Relaxed structures from a DFT study of interstitial Ge at the 90° Shockley partial in Si (Fd-3m)

They can include metastable forms and reference structures, such as a clean host or a free molecule. Learned potentials proposed many of the starting structures, and made any amorphous part.

The defect in the dipole's cell (GeSi576), relaxed in r2SCAN:
577
Lattice="18.8433 -18.9121 -0.0004 21.0148 18.9121 -0.0003 0 0 15.3992" pbc="T T T"
Si 16.452 -12.994 0.037
Si 23.086 -12.985 0.043
Si 18.669 -12.204 0.036
Si 25.258 -12.146 0.038
Si 11.925 -9.857 0.029
Si 7.473 -6.653 0.047
Si 9.705 -5.789 0.044
Si 35.85 0.407 0.032
Si 35.382 2.721 0.029
Si 30.648 3.438 0.001
Si 30.693 5.832 0.014
Si 32.937 6.652 0.038
Si 26.249 9.06 0.001
Si 28.487 9.862 0.028
Si 15.174 12.162 0.034
Si 21.76 12.202 0.027
Si 17.357 12.972 0.015
Si 23.973 12.996 0.041
Si 17.272 15.314 0.044
Si 21.014 -16.152 0.09
Si 16.562 -15.351 0.066
Si 9.697 -3.373 0.065
Si 31.861 -2.932 0.08
Si 5.076 -2.748 0.099
Si 38.048 -0.417 0.113
Si 8.645 2.899 0.127
Si 4.345 3.572 0.096
Si 23.882 15.356 0.078
Si 19.445 16.134 0.07
Si 4.753 -0.392 0.249
Si 2.502 0.404 0.172
Si 32.313 -0.686 0.45
Si 9.092 0.621 0.527
Si 11.359 0.63 1.423
Si 34.403 -0.588 1.523
Si 28.893 -0.45 1.734
Si 15.739 -0.399 1.692
Si 24.665 0.401 1.728
Si 13.147 -3.477 1.822
Si 19.892 -3.55 1.834
Si 26.461 -3.549 1.843
Si 15.446 -2.745 1.821
Si 22.128 -2.741 1.83
Si 22.402 -0.39 1.768
Si 17.999 0.392 1.76
Si 18.276 2.741 1.82
Si 24.951 2.749 1.837
Si 11.773 2.912 1.784
Si 20.51 3.548 1.835
Si 27.245 3.489 1.846
Si 13.986 3.599 1.804
Si 14.048 5.938 1.845
Si 15.272 -9.872 1.923
Si 21.948 -9.841 1.919
Si 28.516 -9.795 1.87
Si 17.508 -9.077 1.915
Si 24.145 -9.026 1.913
Si 30.729 -6.78 1.868
Si 17.548 -6.708 1.876
Si 24.172 -6.679 1.878
Si 13.082 -5.859 1.877
Si 19.782 -5.911 1.871
Si 26.379 -5.895 1.863
Si 28.674 -2.804 1.861
Si 20.623 5.907 1.871
Si 27.322 5.868 1.889
Si 16.255 6.703 1.868
Si 22.855 6.699 1.882
Si 9.682 6.801 1.862
Si 16.28 9.046 1.908
Si 22.895 9.061 1.917
Si 11.896 9.815 1.867
Si 25.125 9.849 1.929
Si 18.475 9.856 1.917
Si 17.699 -16.155 1.992
Si 19.895 -15.353 2.007
Si 13.04 -13.08 1.975
Si 19.785 -12.997 1.965
Si 15.28 -12.257 1.955
Si 21.983 -12.197 1.961
Si 10.808 -9.031 1.954
Si 10.825 -6.625 1.956
Si 32.916 -6.009 1.976
Si 6.319 -5.885 1.977
Si 32.872 -3.688 2.036
Si 6.25 -3.513 2.013
Si 35.016 -2.814 1.963
Si 8.47 -2.649 2.025
Si 31.664 2.62 1.981
Si 5.439 2.768 2.032
Ge 34.056 3.344 1.963
Si 7.566 3.663 2.039
Si 7.505 5.994 1.968
Si 29.579 6.636 1.951
Si 29.6 9.037 1.953
Si 18.442 12.212 1.954
Si 25.108 12.218 1.962
Si 20.648 12.987 1.958
Si 20.557 15.338 1.991
Si 22.747 16.147 2.01
Si 1.437 -0.404 2.091
Si 39.049 0.403 2.054
Si 31.077 0.313 2.171
Si 5.812 0.422 2.201
Si 8.091 -0.311 2.387
Si 12.374 -0.306 3.417
Si 33.824 0.7 3.364
Si 14.665 0.404 3.592
Si 27.812 0.355 3.635
Si 12.026 -2.648 3.738
Si 19.073 -0.405 3.691
Si 25.595 -0.397 3.707
Si 21.325 0.405 3.702
Si 14.992 2.749 3.721
Si 17.213 3.537 3.748
Si 10.772 3.763 3.734
Si 18.625 -9.859 3.844
Si 25.222 -9.823 3.841
Si 14.159 -9.062 3.844
Si 20.841 -9.061 3.838
Si 27.418 -9.046 3.798
Si 14.193 -6.678 3.805
Si 20.872 -6.702 3.801
Si 27.42 -6.727 3.787
Si 29.638 -6.048 3.786
Si 16.446 -5.91 3.795
Si 23.084 -5.897 3.797
Si 29.648 -3.743 3.776
Si 16.547 -3.546 3.752
Si 23.179 -3.543 3.764
Si 18.808 -2.757 3.755
Si 25.394 -2.751 3.757
Si 28.303 2.682 3.809
Si 21.593 2.756 3.758
Si 23.851 3.548 3.767
Si 17.319 5.893 3.788
Si 23.96 5.91 3.803
Si 10.777 6.068 3.775
Si 12.995 6.748 3.774
Si 19.532 6.698 3.799
Si 26.212 6.681 3.819
Si 12.999 9.07 3.795
Si 19.568 9.057 3.835
Si 15.201 9.833 3.841
Si 21.784 9.847 3.846
Si 21.007 -16.156 3.943
Si 16.544 -15.384 3.904
Si 16.434 -13.018 3.881
Si 23.08 -12.993 3.892
Si 18.654 -12.222 3.882
Si 25.252 -12.157 3.887
Si 11.92 -9.864 3.876
Si 7.475 -6.655 3.896
Si 9.706 -5.79 3.892
Si 9.699 -3.374 3.913
Si 30.634 3.411 3.937
Si 4.339 3.567 3.946
Si 30.681 5.814 3.903
Si 32.927 6.643 3.898
Si 26.249 9.06 3.851
Si 28.488 9.859 3.88
Si 15.174 12.165 3.892
Si 21.758 12.206 3.882
Si 17.337 13.026 3.879
Si 23.972 12.996 3.892
Si 17.251 15.393 3.928
Si 23.88 15.355 3.931
Si 19.453 16.121 3.929
Si 31.773 -2.865 3.962
Si 5.074 -2.748 3.951
Si 38.015 -0.448 3.977
Si 2.49 0.399 4.03
Si 35.326 2.705 4.029
Si 8.647 2.9 3.976
Si 4.747 -0.393 4.101
Si 31.187 -0.608 4.366
Si 35.857 0.415 4.4
Si 9.098 0.622 4.375
Si 11.363 0.63 5.271
Si 28.965 -0.649 5.382
Si 15.74 -0.399 5.543
Si 18 0.39 5.612
Si 24.577 0.418 5.638
Si 11.774 2.913 5.633
Si 28.519 -9.791 5.72
Si 30.737 -6.777 5.72
Si 17.552 -6.7 5.726
Si 24.147 -6.707 5.727
Si 13.083 -5.86 5.725
Si 19.784 -5.908 5.723
Si 26.35 -5.943 5.709
Si 26.396 -3.612 5.684
Si 13.148 -3.478 5.671
Si 19.887 -3.549 5.688
Si 28.602 -2.932 5.675
Si 15.447 -2.745 5.67
Si 22.119 -2.742 5.688
Si 22.347 -0.389 5.652
Si 18.276 2.739 5.67
Si 24.926 2.76 5.705
Si 20.51 3.547 5.686
Si 27.215 3.514 5.729
Si 13.987 3.599 5.653
Si 14.048 5.938 5.694
Si 20.623 5.906 5.72
Si 16.255 6.7 5.718
Si 22.855 6.698 5.733
Si 9.685 6.805 5.712
Si 11.903 9.818 5.721
Si 17.681 -16.164 5.846
Si 13.08 -13.015 5.833
Si 19.776 -13.006 5.813
Si 15.311 -12.222 5.806
Si 21.974 -12.207 5.809
Si 21.936 -9.854 5.768
Si 15.288 -9.85 5.772
Si 17.519 -9.064 5.764
Si 10.808 -9.031 5.803
Si 24.131 -9.048 5.762
Si 10.826 -6.625 5.805
Si 32.914 -5.962 5.81
Si 6.321 -5.886 5.826
Si 31.926 2.671 5.849
Si 27.311 5.885 5.754
Si 7.507 5.996 5.817
Si 29.573 6.642 5.82
Si 16.28 9.043 5.758
Si 29.599 9.041 5.81
Si 22.896 9.06 5.766
Si 25.126 9.848 5.78
Si 18.473 9.858 5.76
Si 18.439 12.216 5.795
Si 25.11 12.218 5.811
Si 20.644 12.993 5.813
Si 19.88 -15.361 5.856
Si 32.855 -3.622 5.879
Si 6.253 -3.514 5.861
Si 34.99 -2.735 5.872
Si 8.473 -2.649 5.873
Si 1.423 -0.405 5.949
Si 39.023 0.392 5.921
Si 5.442 2.769 5.879
Si 34.144 3.529 5.892
Si 7.568 3.665 5.888
Si 20.552 15.346 5.861
Si 22.745 16.149 5.864
Si 5.822 0.424 6.044
Si 34.595 -0.4 6.155
Si 8.097 -0.311 6.232
Si 32.295 0.342 6.172
Si 12.375 -0.305 7.267
Si 28.002 0.309 7.353
Si 14.666 0.405 7.444
Si 25.714 -0.4 7.496
Si 27.419 -9.048 7.649
Si 27.42 -6.73 7.637
Si 29.64 -6.051 7.638
Si 16.448 -5.908 7.647
Si 23.09 -5.892 7.648
Si 29.642 -3.748 7.613
Si 16.545 -3.545 7.604
Si 23.188 -3.536 7.616
Si 18.804 -2.757 7.61
Si 25.407 -2.746 7.601
Si 12.027 -2.648 7.588
Si 19.055 -0.404 7.557
Si 21.298 0.409 7.579
Si 28.371 2.657 7.614
Si 14.99 2.75 7.571
Si 21.584 2.759 7.616
Si 17.212 3.534 7.597
Si 23.84 3.556 7.632
Si 10.772 3.762 7.584
Si 17.319 5.889 7.636
Si 10.777 6.067 7.625
Si 12.995 6.744 7.625
Si 19.531 6.698 7.646
Si 12.999 9.065 7.647
Si 16.451 -12.999 7.736
Si 23.081 -12.993 7.74
Si 18.665 -12.209 7.733
Si 25.253 -12.157 7.736
Si 11.922 -9.849 7.73
Si 18.632 -9.849 7.695
Si 25.222 -9.824 7.691
Si 14.164 -9.056 7.694
Si 20.847 -9.054 7.689
Si 7.475 -6.652 7.748
Si 14.194 -6.674 7.656
Si 20.877 -6.696 7.653
Si 9.707 -5.789 7.742
Si 30.705 5.794 7.744
Si 23.955 5.917 7.66
Si 26.206 6.692 7.679
Si 32.936 6.666 7.75
Si 19.568 9.056 7.679
Si 26.247 9.067 7.706
Si 15.195 9.84 7.682
Si 21.785 9.845 7.695
Si 28.488 9.864 7.733
Si 15.166 12.176 7.726
Si 21.761 12.203 7.729
Si 17.342 13.003 7.729
Si 23.974 12.996 7.739
Si 21.011 -16.154 7.786
Si 16.547 -15.36 7.767
Si 9.7 -3.373 7.762
Si 31.768 -2.868 7.82
Si 5.079 -2.747 7.797
Si 35.347 2.748 7.808
Si 8.647 2.9 7.825
Si 30.708 3.374 7.761
Si 4.342 3.568 7.793
Si 17.247 15.356 7.778
Si 23.886 15.355 7.778
Si 19.426 16.155 7.784
Si 4.762 -0.391 7.943
Si 37.94 -0.401 7.855
Si 2.514 0.405 7.865
Si 35.673 0.398 8.012
Si 31.301 -0.587 8.204
Si 9.098 0.622 8.223
Si 11.362 0.631 9.12
Si 29.058 -0.611 9.19
Si 15.733 -0.398 9.399
Si 24.665 0.404 9.446
Si 26.43 -3.585 9.529
Si 13.147 -3.476 9.523
Si 19.894 -3.545 9.539
Si 28.645 -2.896 9.516
Si 15.446 -2.745 9.523
Si 22.128 -2.737 9.537
Si 22.403 -0.388 9.484
Si 17.991 0.392 9.474
Si 18.27 2.741 9.523
Si 24.958 2.751 9.54
Si 11.773 2.913 9.484
Si 27.259 3.487 9.547
Si 13.985 3.6 9.505
Si 20.501 3.55 9.54
Si 14.046 5.94 9.547
Si 15.292 -9.843 9.623
Si 21.945 -9.844 9.618
Si 28.518 -9.794 9.572
Si 17.523 -9.058 9.615
Si 24.141 -9.036 9.612
Si 30.737 -6.784 9.572
Si 17.556 -6.695 9.577
Si 24.162 -6.693 9.577
Si 13.084 -5.858 9.576
Si 19.789 -5.904 9.574
Si 26.368 -5.923 9.559
Si 20.619 5.908 9.57
Si 27.328 5.867 9.59
Si 16.255 6.7 9.562
Si 22.85 6.703 9.586
Si 9.683 6.802 9.563
Si 16.281 9.042 9.597
Si 22.894 9.063 9.617
Si 11.902 9.813 9.572
Si 18.477 9.848 9.608
Si 25.123 9.855 9.631
Si 18.45 12.2 9.641
Si 17.703 -16.146 9.696
Si 19.898 -15.349 9.703
Si 13.085 -13.013 9.675
Si 19.788 -12.994 9.662
Si 15.315 -12.213 9.656
Si 21.984 -12.198 9.659
Si 10.809 -9.023 9.655
Si 10.826 -6.62 9.657
Si 32.917 -5.979 9.659
Si 6.319 -5.881 9.675
Si 32.859 -3.645 9.722
Si 6.253 -3.511 9.71
Si 34.995 -2.764 9.716
Si 8.473 -2.648 9.723
Si 39.071 0.411 9.737
Si 31.953 2.657 9.719
Si 5.441 2.769 9.729
Si 34.173 3.53 9.707
Si 7.568 3.664 9.738
Si 7.505 5.995 9.668
Si 29.588 6.631 9.657
Si 29.605 9.036 9.656
Si 25.109 12.222 9.661
Si 20.648 12.995 9.655
Si 20.554 15.349 9.692
Si 22.749 16.148 9.705
Si 1.451 -0.402 9.773
Si 34.611 -0.425 9.908
Si 5.824 0.424 9.894
Si 8.099 -0.31 10.082
Si 32.33 0.316 10.072
Si 12.369 -0.305 11.119
Si 28.066 0.32 11.198
Si 25.766 -0.393 11.34
Si 14.658 0.405 11.296
Si 25.427 -2.735 11.447
Si 12.025 -2.648 11.439
Si 19.08 -0.403 11.401
Si 21.338 0.406 11.415
Si 14.988 2.749 11.422
Si 17.208 3.539 11.45
Si 10.771 3.762 11.435
Si 18.64 -9.84 11.545
Si 25.226 -9.819 11.542
Si 14.167 -9.05 11.545
Si 20.854 -9.047 11.539
Si 27.422 -9.042 11.5
Si 14.197 -6.669 11.506
Si 20.886 -6.689 11.503
Si 27.428 -6.722 11.487
Si 29.647 -6.041 11.488
Si 16.451 -5.904 11.497
Si 23.101 -5.883 11.498
Si 29.658 -3.736 11.462
Si 16.549 -3.541 11.455
Si 23.204 -3.527 11.463
Si 18.811 -2.754 11.46
Si 28.392 2.667 11.462
Si 21.593 2.759 11.457
Si 23.85 3.548 11.463
Si 17.315 5.895 11.487
Si 23.959 5.91 11.502
Si 10.775 6.068 11.477
Si 12.992 6.75 11.479
Si 19.53 6.695 11.498
Si 26.211 6.684 11.513
Si 12.996 9.072 11.503
Si 19.57 9.051 11.529
Si 26.248 9.063 11.548
Si 15.202 9.823 11.527
Si 21.784 9.847 11.545
Si 21.014 -16.152 11.636
Si 16.568 -15.344 11.616
Si 16.463 -12.986 11.584
Si 23.083 -12.989 11.592
Si 18.676 -12.199 11.582
Si 25.255 -12.153 11.587
Si 11.927 -9.846 11.578
Si 7.473 -6.649 11.593
Si 9.705 -5.788 11.593
Si 9.698 -3.372 11.614
Si 5.078 -2.747 11.647
Si 35.373 2.764 11.62
Si 30.729 3.387 11.61
Si 4.345 3.571 11.643
Si 30.713 5.803 11.592
Si 32.945 6.67 11.595
Si 28.486 9.868 11.573
Si 15.183 12.151 11.563
Si 21.761 12.205 11.576
Si 17.356 12.984 11.571
Si 23.974 12.998 11.59
Si 17.272 15.332 11.61
Si 23.884 15.357 11.626
Si 19.445 16.15 11.617
Si 31.796 -2.892 11.672
Si 38.031 -0.398 11.66
Si 2.513 0.406 11.709
Si 35.812 0.426 11.667
Si 8.645 2.9 11.676
Si 4.761 -0.39 11.792
Si 31.37 -0.614 12.087
Si 9.093 0.622 12.077
Si 11.357 0.63 12.973
Si 29.12 -0.595 13.054
Si 15.737 -0.398 13.244
Si 22.428 -0.386 13.334
Si 17.997 0.393 13.312
Si 24.702 0.402 13.296
Si 11.771 2.912 13.334
Si 28.52 -9.786 13.424
Si 30.737 -6.755 13.434
Si 17.56 -6.692 13.427
Si 24.17 -6.686 13.427
Si 13.083 -5.858 13.427
Si 19.793 -5.9 13.423
Si 26.377 -5.911 13.41
Si 26.444 -3.573 13.379
Si 13.147 -3.476 13.373
Si 19.903 -3.541 13.388
Si 28.658 -2.87 13.361
Si 15.445 -2.744 13.372
Si 22.141 -2.734 13.386
Si 18.275 2.743 13.37
Si 24.952 2.753 13.38
Si 20.51 3.549 13.386
Si 27.238 3.498 13.374
Si 13.984 3.598 13.355
Si 14.047 5.937 13.395
Si 20.622 5.908 13.42
Si 27.321 5.876 13.432
Si 16.253 6.702 13.417
Si 22.855 6.698 13.431
Si 9.684 6.808 13.414
Si 11.898 9.834 13.429
Si 17.707 -16.146 13.547
Si 13.099 -13.008 13.519
Si 19.787 -12.993 13.515
Si 15.324 -12.205 13.505
Si 21.985 -12.195 13.511
Si 15.296 -9.837 13.474
Si 21.949 -9.841 13.47
Si 17.527 -9.054 13.465
Si 10.809 -9.026 13.504
Si 24.145 -9.03 13.463
Si 10.826 -6.622 13.507
Si 32.941 -6.012 13.494
Si 6.319 -5.885 13.525
Si 32.912 -3.695 13.548
Si 35.031 -2.77 13.529
Si 34.8 -0.4 13.549
Si 34.192 3.537 13.532
Si 7.507 5.999 13.519
Si 29.576 6.655 13.489
Si 16.279 9.044 13.454
Si 22.895 9.06 13.465
Si 29.599 9.051 13.497
Si 18.48 9.839 13.458
Si 25.125 9.848 13.478
Si 18.454 12.187 13.488
Si 25.108 12.218 13.511
Si 20.649 12.992 13.505
Si 20.556 15.346 13.538
Si 19.901 -15.348 13.555
Si 6.251 -3.513 13.561
Si 8.47 -2.649 13.574
Si 1.457 -0.4 13.625
Si 39.082 0.41 13.589
Si 31.975 2.679 13.564
Si 5.441 2.771 13.58
Si 7.568 3.666 13.589
Si 22.749 16.148 13.556
Si 5.816 0.424 13.747
Si 32.577 0.369 13.783
Si 8.092 -0.311 13.935
Si 12.371 -0.305 14.968
Si 28.125 0.336 15.074
Si 14.663 0.405 15.143
Si 19.074 -0.403 15.242
Si 25.804 -0.395 15.199
Si 21.328 0.406 15.25
Si 27.445 -6.694 15.341
Si 29.657 -5.967 15.349
Si 16.448 -5.908 15.346
Si 23.102 -5.882 15.347
Si 29.669 -3.635 15.332
Si 16.548 -3.544 15.302
Si 23.212 -3.525 15.314
Si 18.808 -2.755 15.305
Si 25.441 -2.733 15.303
Si 12.024 -2.648 15.289
Si 14.991 2.749 15.271
Si 28.352 2.691 15.288
Si 21.596 2.758 15.307
Si 17.212 3.538 15.298
Si 23.855 3.547 15.313
Si 10.77 3.761 15.284
Si 17.318 5.895 15.337
Si 10.776 6.066 15.325
Si 12.994 6.744 15.324
Si 12.998 9.065 15.346
Si 18.636 -9.845 15.396
Si 25.233 -9.808 15.392
Si 14.163 -9.057 15.395
Si 20.852 -9.048 15.39
Si 27.431 -9.022 15.351
Si 14.195 -6.674 15.356
Si 20.886 -6.69 15.353
Si 23.96 5.91 15.352
Si 19.532 6.698 15.35
Si 26.213 6.68 15.365
Si 19.568 9.056 15.386
Si 15.199 9.83 15.386
Si 21.785 9.844 15.394
